Simulation summary

Y12Co6Si (Im-3, cubic)
functional: r2SCAN meta-GGA
average Bader volume of Y: 19.8 Å^3
average Bader volume of Co: 25.7 Å^3
average Bader volume of Si: 43.1 Å^3

La3PdN (Pnma, orthorhombic)
functional: r2SCAN meta-GGA
average Bader volume of La: 24.7 Å^3
average Bader volume of Pd: 34.6 Å^3
average Bader volume of N: 15.8 Å^3

KIrIn3 (Pm-3m, cubic)
functional: r2SCAN meta-GGA
average Bader volume of K: 22.1 Å^3
average Bader volume of Ir: 27.6 Å^3
average Bader volume of In: 30.4 Å^3

Ba2BiZnS5 (Cmc21, orthorhombic)
functional: r2SCAN+rVV10
average Bader volume of Ba: 25.7 Å^3
average Bader volume of Bi: 21.1 Å^3
average Bader volume of Zn: 13.2 Å^3
average Bader volume of S: 29.6 Å^3

La2Ni4Ge3Sb (P4mm)
functional: r2SCAN meta-GGA
average Bader volume of La: 21.4 Å^3
average Bader volume of Ni: 14.4 Å^3
average Bader volume of Ge: 18.8 Å^3
average Bader volume of Sb: 24.6 Å^3

Sr3Pt3Ga (C2/m, monoclinic)
functional: r2SCAN meta-GGA
average Bader volume of Sr: 19.7 Å^3
average Bader volume of Pt: 32.8 Å^3
average Bader volume of Ga: 16.5 Å^3

Na2ZnP2O7 (P42/mnm, tetragonal)
functional: r2SCAN meta-GGA
average Bader volume of Na: 9.2 Å^3
average Bader volume of Zn: 10.2 Å^3
average Bader volume of P: 2.9 Å^3
average Bader volume of O: 16.7 Å^3

Co7Pt3 (C2/m, monoclinic)
functional: r2SCAN meta-GGA
average Bader volume of Co: 10.4 Å^3
average Bader volume of Pt: 17.2 Å^3

ZnIn2Bi (R3m, rhombohedral)
functional: r2SCAN+rVV10
average Bader volume of Zn: 19.1 Å^3
average Bader volume of In: 24.9 Å^3
average Bader volume of Bi: 35.0 Å^3

VBO4 (P-1)
functional: r2SCAN meta-GGA
average Bader volume of V: 7.5 Å^3
average Bader volume of B: 1.2 Å^3
average Bader volume of O: 15.4 Å^3

Ca2Pt6Si3 (P-62m, hexagonal)
functional: r2SCAN meta-GGA
average Bader volume of Ca: 12.3 Å^3
average Bader volume of Pt: 22.7 Å^3
average Bader volume of Si: 10.7 Å^3

Ba2Au3ZnSb4 (P-4m2, tetragonal)
functional: r2SCAN+rVV10
average Bader volume of Ba: 27.1 Å^3
average Bader volume of Au: 26.4 Å^3
average Bader volume of Zn: 18.1 Å^3
average Bader volume of Sb: 27.9 Å^3

Y(SeO4)F (C2/m, monoclinic)
functional: r2SCAN meta-GGA
average Bader volume of Y: 12.0 Å^3
average Bader volume of Se: 8.2 Å^3
average Bader volume of O: 15.9 Å^3
average Bader volume of F: 15.5 Å^3

K3NbO3S (P21/m, monoclinic)
functional: r2SCAN meta-GGA
average Bader volume of K: 21.5 Å^3
average Bader volume of Nb: 12.6 Å^3
average Bader volume of O: 20.6 Å^3
average Bader volume of S: 39.9 Å^3

WOCl3 (P42/mnm, tetragonal)
functional: r2SCAN+U+rVV10
average Bader volume of W: 11.1 Å^3
average Bader volume of O: 13.4 Å^3
average Bader volume of Cl: 28.7 Å^3

SrIr2Zn5 (Immm, orthorhombic)
functional: r2SCAN meta-GGA
average Bader volume of Sr: 19.9 Å^3
average Bader volume of Ir: 25.4 Å^3
average Bader volume of Zn: 16.5 Å^3

La3YIr2 (C2/m, monoclinic)
functional: r2SCAN meta-GGA
average Bader volume of La: 31.2 Å^3
average Bader volume of Y: 18.2 Å^3
average Bader volume of Ir: 38.0 Å^3

Hf2ZnSi2 (C2/m, monoclinic)
functional: r2SCAN meta-GGA
average Bader volume of Hf: 14.8 Å^3
average Bader volume of Zn: 14.3 Å^3
average Bader volume of Si: 18.8 Å^3

Hf2ZrPt4Sb4 (I-42m, tetragonal)
functional: r2SCAN meta-GGA
average Bader volume of Hf: 14.2 Å^3
average Bader volume of Zr: 14.4 Å^3
average Bader volume of Pt: 26.2 Å^3
average Bader volume of Sb: 26.4 Å^3

Mg4IrPt3 (P4/mmm)
functional: r2SCAN meta-GGA
average Bader volume of Mg: 4.9 Å^3
average Bader volume of Ir: 25.7 Å^3
average Bader volume of Pt: 25.3 Å^3

Sc3Fe2Ge4 (P-1, triclinic)
functional: r2SCAN meta-GGA
average Bader volume of Sc: 11.6 Å^3
average Bader volume of Fe: 13.8 Å^3
average Bader volume of Ge: 23.0 Å^3

C2H3ClCu2N4S (C2/c, monoclinic)
functional: r2SCAN+rVV10
average Bader volume of Cu: 13.7 Å^3
average Bader volume of C: 9.2 Å^3
average Bader volume of N: 11.6 Å^3
average Bader volume of H: 5.9 Å^3
average Bader volume of S: 23.4 Å^3
average Bader volume of Cl: 28.3 Å^3

C24H30Cl4N4O2 (P-1, triclinic)
functional: r2SCAN+rVV10
average Bader volume of C: 10.3 Å^3
average Bader volume of H: 4.7 Å^3
average Bader volume of O: 20.4 Å^3
average Bader volume of N: 12.2 Å^3
average Bader volume of Cl: 36.2 Å^3

C14H20BClFeOSn (P-1, triclinic)
functional: r2SCAN+rVV10
average Bader volume of Cl: 35.4 Å^3

C15H14N3O2Pd (P-1, triclinic)
functional: r2SCAN+rVV10
average Bader volume of N: 11.3 Å^3
average Bader volume of H: 6.3 Å^3
average Bader volume of Pd: 20.2 Å^3
average Bader volume of C: 10.2 Å^3
average Bader volume of O: 14.3 Å^3

LiAgCl4 (C2/c)
functional: r2SCAN+rVV10
average Bader volume of Li: 3.6 Å^3
average Bader volume of Ag: 15.6 Å^3
average Bader volume of Cl: 28.2 Å^3

Ba2Pd3Au (R-3m, rhombohedral)
functional: r2SCAN meta-GGA
average Bader volume of Ba: 23.5 Å^3
average Bader volume of Pd: 21.1 Å^3
average Bader volume of Au: 23.2 Å^3

Y2Pd4ZnGa3 (P-4m2, tetragonal)
functional: r2SCAN meta-GGA
average Bader volume of Y: 16.0 Å^3
average Bader volume of Pd: 21.6 Å^3
average Bader volume of Zn: 14.8 Å^3
average Bader volume of Ga: 16.1 Å^3

CsRb2PuCl5 (Immm, orthorhombic)
functional: r2SCAN+U
average Bader volume of Cs: 43.6 Å^3
average Bader volume of Rb: 29.2 Å^3
average Bader volume of Pu: 23.0 Å^3
average Bader volume of Cl: 37.7 Å^3

Eu6IO12 (R-3, rhombohedral)
functional: r2SCAN meta-GGA
average Bader volume of Eu: 15.8 Å^3
average Bader volume of I: 8.8 Å^3
average Bader volume of O: 14.6 Å^3

TlH2PO3 (Pna21, orthorhombic)
functional: r2SCAN meta-GGA
average Bader volume of Tl: 32.3 Å^3
average Bader volume of H: 6.1 Å^3
average Bader volume of P: 3.9 Å^3
average Bader volume of O: 17.5 Å^3

LaPd4In6 (I-42m, tetragonal)
functional: r2SCAN meta-GGA
average Bader volume of La: 23.9 Å^3
average Bader volume of Pd: 21.1 Å^3
average Bader volume of In: 22.8 Å^3